With r2SCAN ΔSCF on r2SCAN+rVV10 geometries, we obtain for a surface Si atom (bonded to 4 Ni and Si, and to Cl of the adsorbate; 0.1 Å above the adsorbate-free surface's top heavy atom; one of 2 alike) beside reacted Cl2 (split into 2 × Cl (on Si)) on bare, unpassivated NiSi(010) (space group No. 62, Pnma setting, b shortest) (surface concentration Γ = 0.89 nm⁻²) (remark: its lab check passed, but had no case like this; the thin slab distorts; the surface is metastable, as it has a lower form; other products may be lower) a Si 2p3/2 core-level binding energy (CLBE, Fermi-level reference, aligned to one measured peak) of 99.84 eV, a Si 2p3/2 core-level shift with respect to the substrate line of 0.27 eV, an initial-state Si 2p3/2 chemical shift referenced to the substrate signal of 0.18 eV and a core-hole screening contribution to the Si 2p3/2 BE shift relative to the substrate signal of 0.09 eV. With ωB97M-V//ωB97X-D3(BJ), we obtain for dissociative ionization of gaseous Si(GeH3)F3 to SiF3⁺ + GeH3 + 2e⁻ by electron impact (remark: not checked against measurements) a 0 K thermochemical threshold energy of 12.42 eV. Calculations on the gas-phase dissociative ionization e⁻ + Ru(CO)3(tBu-dad) → Ru(CO)3 + tBu-dad⁺ + 2 e⁻ (tBu-dad: 1,4-di-tert-butyl-1,4-diazabutadiene) with B2GP-PLYP-D3(BJ)//ωB97X-D3(BJ) (remark: not checked against measurements; spin-contaminated) yield a 0 K thermochemical threshold energy of 10.96 eV. With r2SCAN+rVV10, we obtain for tetragonal (P42/nmc) ZrO2 with Y on 12.5% of the cation sites and compensating vacancies on 3.12% of the O sites, with the dopants filling adjacent cation planes in turn, normal to the polar phase's a axis (Zr28Y4O62 supercell, cell shape and volume relaxed to zero stress) (remark: the tetragonal cell is distorted, and is tetragonal only on average) a density (ρ) of 5.957 g/cc and an effective frequency of the polar phonons of 229 cm⁻¹. Calculations on substitutional Au in cubic Ir in Fm-3m, No. 225 with PBEsol + defect scattering theory (remark: spin-orbit coupling would change it) yield a residual resistivity increase per at.% of defects, dilute limit of 2.36 μΩ cm per at.%. With r2SCAN+rVV10, we obtain for CoCp2 adsorbed on α-cristobalite SiO2(101) with 4.9 Si-CH3 per nm² (undissociated, 0.61 molecules/nm²) a closest nonbonded contact between adsorbate Co and surface H of 3.08 angstrom, a largest Δr(Co–C) upon adsorption of 0.075 angstrom and a maximum change in C–C bond length upon adsorption of -0.035 angstrom. With DFT (PBEsol), we obtain for a single Ru adatom on Ta(110) under 3% of biaxial tension (remark: not checked against measurements) a minimum activation energy for surface diffusion by hopping of 0.749 eV. With transition-state theory on r2SCAN-D4//PBE0-D3(BJ), we obtain for the gas-phase reaction SiH2(NMe2)2 → SiH3(NMe2) + MeN=CH2 (remark: not checked against measurements) a log10 of the first-order rate coefficient at the high-pressure limit, in s⁻¹, at 200 °C of -17.5, a log10 of the first-order rate coefficient at the high-pressure limit, in s⁻¹, at 300 °C of -12.2 and a log10 of the first-order rate coefficient at the high-pressure limit, in s⁻¹, at 400 °C of -8.4. Calculations on the gas-phase protolysis MoH2Cp2 + HCOOH → MoH2(HCOO)Cp + CpH with PW6B95-D3(BJ)//ωB97X-D3(BJ) (remark: the same calculation in ωB97M-V missed its lab check on activation energies; the saddle lies below the separated products) yield a ΔH‡(298 K) relative to separated reactants on the singlet surface of 133.6 kJ mol⁻¹. Calculations on wurtzite Al0.67Sc0.33N alloyed with Gd at 16.7% of the cation sites (fully relaxed, single Al24Sc16Gd8N48 SQS) with r2SCAN+rVV10 yield a longitudinal sound velocity v33^D of 7.18 km s⁻¹. Calculations on bilayer 3R-WS2 with stacking sequence AbA-BcB from bottom to top (biaxial strain of +1%, stacking sequence read from the bottom up, capital letters denote anions) with optB86b-vdW (remark: not checked against measurements) yield a VBM relative to the vacuum level above of -5.484 eV and an E_CBM − E_vac (top side) of -4.236 eV. Calculations on a free-standing (0001) film of 6 cation layers cut from layered hexagonal (P63/mmc) AlN (bare slab, Miller indices for a 3.3 × 3.3 × 4.1 Å cell) with one-shot HSE06 on r2SCAN+rVV10 orbitals and geometries (remark: not checked against measurements; the k-mesh can miss a band edge) yield a bulk-referenced electron affinity (average of the two surfaces) of 0.84 eV. Calculations on one Cl atom replacing one O atom in amorphous In-Zn oxide (In:Zn atomic ratio 2:1) (averaged over sites) with HISS (remark: a learned potential made the glass; not checked against measurements) yield an energy of the oxygen vacancy filling reaction with half a molecule of Cl2 (defect charge +2 unfilled and +1 filled, Fermi level at the conduction band minimum, negative if favoured) of -1.90 eV. With DFT (PBEsol), we obtain for tin impurity at the (10-11)[1-210] symmetric tilt boundary in hexagonal close-packed ruthenium (one impurity atom per 0.66 nm²) (remark: only its sign in r2SCAN was checked against measurements) a Rice-Wang change in cleavage work per impurity atom (negative when embrittling), impurity left in place on cleavage of -2.08 eV. Calculations on lone molybdenum adatom on suspended monolayer 1H-MoTe2 with one oxygen dopant replacing an Te atom of the upper face (adatom arriving from the upper side, at its relaxed position) with r2SCAN+rVV10 yield a QB(Mo) of 0.75 e, a Mo magnetic moment (Hirshfeld) of 3.47 Bohr magnetons, a net magnetic moment (spin) of 4 Bohr magnetons, a d_min(Mo–O) of 2.02 angstrom, a minimum Mo-Mo interatomic separation of 2.75 angstrom and a d_min(Mo–Te) of 2.78 angstrom. With PBE0-D3(BJ)//ωB97X-D3(BJ), we obtain for dissociative electron attachment to gas-phase CH2FCHF giving CH2FCH⁻ (a weakly bound complex of fragments) + F (parent molecule: 1,2-difluoroethyl radical) (remark: not checked against measurements) a 0 K thermochemical threshold energy of 3.26 eV. Calculations on the band of the bend of SiH bonded to two Cl and Ge (the higher in wavenumber of 2 such; one mode per cell) at the reacting site after the step SiH2Cl2(g) → SiHCl2* + H* (at two bonded surface atoms (bare Ge and bare Ge)) on otherwise hydrogen-covered silicon (110) face (cell area 1.3 nm²) with DFT (PBEsol) (remark: the product may have lower forms) yield a band position (harmonic approximation) of 733 cm⁻¹. Calculations on an O atom (bonded to 3 In; 3.00 Å from the defect) at interstitial H (charge -1; as H on metal; nearest metals In at 1.8 Å, Zn at 2.7 Å, Zn at 2.7 Å, Ga at 2.9 Å and Ga at 3.3 Å) in low-density amorphous InGaZnO4 (5.24 g/cm³) with r2SCAN meta-GGA (remark: not checked against measurements; a learned potential made the glass; usually not the lowest form at this charge; without the cell's charged background, about 0.2 eV higher per unit of positive charge; with the core hole its sign may differ) yield an initial-state O 1s core-level binding energy shift relative to the O average in the defect-free film of 0.13 eV and an O 1s binding energy shift in the initial-state approximation, relative to the same atom without the defect of -0.10 eV. With rev-vdW-DF2, we obtain for the reaction Cu(iPr-amd)* → Cu* + iPr-amd* on Al-terminated θ-CuAl2(001) precovered with 6.6 CH3 per nm² (1.83 nm² cell, iPr-amd: N,N'-diisopropylacetamidinate) (remark: this method missed its lab check on clean surfaces' barriers; the surface itself rearranges; the layer rearranges into a higher form than its reference, and a lower one may exist) an energy barrier for the surface reaction from the adsorbed initial state of 1.29 eV, a transition-state energy relative to the gas-phase reactant of -1.98 eV and a transition-state destabilisation relative to the clean surface, both energies referenced to the gas (positive = less stable) of 1.71 eV. Calculations on a surface P atom (bonded to 3 Ga; level with the surface's top heavy atom; one of 6 alike) of clean GaP(110) slab with r2SCAN on r2SCAN+rVV10 geometries yield a ground-state Bader charge of P of -0.76 e and a QTAIM charge of P in the presence of the core hole, including the hole's charge of -0.80 e. Calculations on a free-standing (112) film of 8 cation layers cut from tetragonal (P42/nmc) ZrO2 (indexed on a 3.6 × 3.6 × 5.2 Å cell, with 1 × (O added as a peroxide) on each face per 37 Å² cell) with r2SCAN+rVV10 (remark: not checked against measurements) yield an ECoN in cation layer 1 from the surface (mean of both sides) of 5.8, an ECoN in cation layer 2 from the surface (mean of both sides) of 6.7, an ECoN in cation layer 3 from the surface (mean of both sides) of 7.3 and an ECoN in cation layer 4 from the surface (mean of both sides) of 6.4. Calculations on the aqueous cleavage of the Si-C bond of Si(OH)3-CH2SiH3 (a cluster model of SiC or SiCO) by F⁻ (3 further explicit waters, etchant at 1 mol/L, associative path) with DLPNO-CCSD(T)/CBS//B3LYP-D4 plus ωB97M-V/SMD solvation (remark: this method missed its lab check; the change with temperature is unreliable) yield a per-bond log10 TST rate (rate in s⁻¹) for 1 M etchant at T = 80 °C of -9.1. Calculations on Ar on Cu's site in Cu in Fm-3m with LAK + defect scattering theory yield a residual resistivity increase per at.% of defects, dilute limit of 6.71 μΩ cm per at.%. Calculations on VIr3 in Pm-3m (r2SCAN structure) with LAK + Boltzmann transport with a constant mean free path (remark: the same calculation in r2SCAN missed its lab check) yield an ordinary Hall effect (OHE) coefficient at 295 K (weak field, negative for electrons) of 0.189 ×10⁻¹⁰ m³/C.